Computed values

TiCl2F (Immm), transition: Néel
functional: r²SCAN+U fit to orders, mean field
molecular-field Néel point (fit to ordered spin states): 45 K

ZnMnCrO4 (C2/c), transition: Néel
functional: r²SCAN fit to orders
molecular-field Néel point (fit to ordered spin states): 229 K
Curie–Weiss temperature ΘCW from exchange parameters fitted to magnetic orderings: -197 K
spin-wave bandwidth (total-energy mapping method): 38 meV
magnon velocity from energy mapping: 9.3 km/s
experiment: ZnMnCrO4 (spinel): Curie-Weiss temperature = -268 K

Tl2NiCoCl6 (P4/mmm), transition: Néel
functional: r²SCAN+U+rVV10 fit to orders
molecular-field Néel point (fit to ordered spin states): 417 K
Curie–Weiss temperature ΘCW from exchange parameters fitted to magnetic orderings: -454 K
spin-wave bandwidth (total-energy mapping method): 125 meV
magnon velocity from energy mapping: 33.7 km/s

theophrastite (nickel dihydroxide), transition: Néel
functional: r²SCAN+rVV10 fit to orders, mean field
molecular-field Néel point (fit to ordered spin states): 34 K